DFT results

According to r2SCAN meta-GGA, Mg2ZnO3 in P-6m2 has a calculated band gap Eg of 2.48 eV.